Computed values

## KTlRuO4 [P-1, no. 2]
r2SCAN+rVV10 results
nearest neighbours (Ru–O): 1.76 Å
nearest neighbours (K–O): 2.62 Å
nearest neighbours (Tl–O): 2.64 Å

## C3S8 [P-1, no. 2]
r2SCAN+SOC results
valence spin splitting: 0.00 meV
valence spin splitting coefficient α: 0.00 eV Å
conduction spin splitting: 0.00 meV
conduction spin splitting coefficient α: 0.00 eV Å

## LaPd2Al2 [P4/nmm]
r2SCAN results
resistivity times mean free path along worst axis: 34.4 ×10⁻¹⁶ Ω m²

## Na3AgSn2O6 [C2/m, no. 12]
r2SCAN results
distance to the next valence band: 0.00 eV